DFT results

A Pt_i center in wurtzite cadmium sulfide was studied in r²SCAN+rVV10 (remark: the spin is unsure; a lower state may be missing), where its number of unpaired electrons (q = +2) equals 0.0, its number of unpaired electrons (q = +1) equals 1, its number of unpaired electrons (q = 0) equals 0.0 and its local magnetic moment on the Pt atom in charge state +1, within its PAW sphere equals 0.42 Bohr magnetons.
Within r2SCAN, a Ca_Al center in ordered Ga0.125Al0.875N (space group Cm) (an ordered alloy, on the 2a site with 4 N neighbours at a mean 1.90 Å) is found to have a number of unpaired electrons (q = 0) of 1 and a number of unpaired electrons (q = -1) of 0.0.
A Ru_Sc center in C-type scandium oxide (on the 8a site with 6 O neighbours at a mean 2.12 Å) was studied in r2SCAN (remark: the spin is unsure), where its number of unpaired electrons (q = -4) equals 1, its local magnetic moment on the Ru atom in charge state +4, within its PAW sphere equals 1.09 Bohr magnetons, its local magnetic moment on the Ru atom in charge state +3, within its PAW sphere equals 1.56 Bohr magnetons, its local magnetic moment on the Ru atom in charge state +2, within its PAW sphere equals 2.15 Bohr magnetons, its local magnetic moment on the Ru atom in charge state +1, within its PAW sphere equals 1.61 Bohr magnetons and its local magnetic moment on the Ru atom in charge state 0, within its PAW sphere equals 0.87 Bohr magnetons.
Interstitial Pt in Mg3CdTe4 (space group P-43m) (an ordered alloy) was studied in r²SCAN+rVV10 (remark: the spin is unsure; a lower state may be missing), where its number of unpaired electrons (q = +1) equals 1, its number of unpaired electrons (q = 0) equals 0.0, its number of unpaired electrons (q = -1) equals 1, its number of unpaired electrons (q = -2) equals 0.0, its local magnetic moment on the Pt atom in charge state +1, within its PAW sphere equals 0.35 Bohr magnetons and its local magnetic moment on the Pt atom in charge state -1, within its PAW sphere equals 0.18 Bohr magnetons.